Crystal, Symmetry, System, Theory, Remark, Result, observed
willemite-II Si₃N₄, -, -, DFT (r2SCAN), -, theoretical electronic band gap 4.72 eV, Si3N4 (amorphous): band gap = 5.0 eV (stoichiometric)
Pt2Se3Te, P-3m1, +2% biaxial strain in the (0001) plane, r2SCAN+D3(BJ), -, V/N 21.7 A^3/atom, -
Hf₃S₄Se₂, -, "sheet, +1.5% biaxial strain in its plane", WC, doubtful, electron effective mass 0.44 mₑ, -
InAg₂N₂I, I4̄m2, "+1.5% biaxial strain in the (001) plane, other dimensions held", DFT (PBE), -, density of states within about 0.2 eV of the Fermi energy 0.343 states/eV per atom, -
Ba3SeTe2, P-6m2, -, DFT (PBEsol), -, V/N 40.0 A^3/atom, -
NiTiLa₂O₆, P4/mmm, -, CHGNet 0.3.0 (machine-learned potential), -, Hill shear modulus 52.42 GPa; modulus of elasticity (Hill average) 142.1 GPa; elastic stiffness c11 296.1 GPa; elastic stiffness c12 101.9 GPa; elastic stiffness c13 105.7 GPa; elastic stiffness c33 261.8 GPa, -
VOF₃, P4̄2₁m, -, HSEsol, -, theoretical lowest direct bandgap 5.135 eV, -
L11 PtCo, -, -, MS2, -, magnetization M 1.06 Bohr magnetons per atom, "PtCo (L1_0, P4/mmm): saturation moment per atom = 0.95 μB (sample only partially ordered, neutron diffraction)"
ZnAg₂Ni, P4/mmm, -, revPBE, -, V/N 15.3 A^3/atom, -
VAlC₂, P3m1, +1% biaxial strain in the (0001) plane, DFT (PBEsol), -, a-axis length 3.431 angstrom; c 8.319 angstrom; density 3.991 g/cm³; average distance from each atom to its closest neighbor 1.988 angstrom; d_min(V–first shell) 1.973 angstrom; d_max from V to its first coordination shell 2.032 angstrom, -
NbTaLa₂O₈, P2, -, DFT (r2SCAN), -, V/N 13.8 A^3/atom, -
Ga₃AsSb₂, Imm2, -, MACE-MPA-0 (machine-learned potential), -, V/N 27.7 A^3/atom, -
HfAl₂MgO₆, R32, -, DFT (PBE), -, electron effective mass 0.48 mₑ, -
LiCu3In2, P-3m1, -, revTPSS, doubtful: it includes the strain energy of another functional's geometry, formation energy 0.18 eV per atom, -
TaCrS₄, P6̄m2, -, rev-vdW-DF2, -, V/N 17.7 A^3/atom, -
ordered ZnS₀.₅Se₀.₅, P3m1, -, HSE03, -, theoretical lowest direct bandgap 2.528 eV, -
MgZn3S4, Pm-3m, -, DFT (PBE), -, V/N 17.1 A^3/atom, -
HfTiGe2, Cmmm, +3% uniaxial strain along [010], DFT (PBE), -, V/N 18.0 A^3/atom, -
CdMgSSe, R3m, +1.2% uniaxial strain along [0001], DFT (PBEsol), -, frequency of the lowest Γ-point optical mode (negative values denote imaginary frequencies) 46.56 1/cm, -
LuNbO4, P21, -, DFT (PBEsol), -, density 7.992 g/cm³; average distance from each atom to its closest neighbor 2.012 angstrom; a-axis length 5.113 angstrom; unit-cell edge length b 5.145 angstrom; lattice angle β of the conventional cell 98.95 degrees, -
Ti₃GeO₈, P3m1, +2% biaxial strain in the (11-20) plane, rigid-ion Morse (force field), -, strain-induced change in total energy 7.313 meV atom⁻¹; average of the two in-plane principal stresses (tension taken as positive) 2.630 GPa, -
PbBF₄I, F4̄3m, -, hybrid DFT (HSE06), -, theoretical electronic band gap 3.42 eV, -
MgZnSe2, R3m, -0.75% biaxial strain in the (0001) plane, PET-MAD-S 1.6 (machine-learned potential), -, V/N 24.2 A^3/atom, -
PbEuMg, Pnma, -, PBE+U, -, formation energy -0.46 eV per atom, -
IrMn₃, P6₃/mmc, -, MACE-MPA-0 (machine-learned potential), -, V/N 11.8 A^3/atom, -
VInSr₂O₆, P4/mmm, -, DFT (PBEsol), -, formation energy -2.44 eV per atom, -
Ta2Ru3Co3, Pmmm, +4.5% shear strain between [010] and [100], r2SCAN+rVV10, -, density of states within about 0.2 eV of the Fermi energy 0.977 states/eV per atom, -
Ba2YNi4O8, Cmmm, -, DFT (PBE), -, V/N 13.3 A^3/atom, -
CrNbS4, P-6m2, at 8 GPa, rVV10, doubtful, density of states within about 0.2 eV of the Fermi energy 0.450 states/eV per atom, -
chalcopyrite MgSiN₂, -, -, SCAN, doubtful: the differences between the cells may be largely numerical noise or rounding, reciprocal of the direction-averaged inverse hole effective mass 1.465 mₑ, -
CoBaCO₂, P4/mmm, -, CHGNet 0.3.0 (machine-learned potential), -, Hill shear modulus 56.76 GPa; modulus of elasticity (Hill average) 147.7 GPa; elastic stiffness c11 193.7 GPa; elastic stiffness c12 104.8 GPa; elastic stiffness c13 64.86 GPa; elastic stiffness c33 259.9 GPa, -
cubic TiSrO₃, Pm3̄m, -, DFT (PBEsol), -, Hill-averaged Poisson ratio 0.238; longitudinal sound velocity v_l (polycrystalline) 8.153 km/s; isotropic aggregate V_S 4.782 km/s; Debye characteristic temperature from elastic data 694.1 K, "Poisson's ratio = 0.236, longitudinal speed of sound = 8.029 km/s (perovskite, cubic, 298 K, Hill average of single-crystal constants, ultrasonic pulse), transverse speed of sound = 4.78 km/s (perovskite structure, polycrystal), Debye temperature = 433 K (oxygen-deficient, n-type)"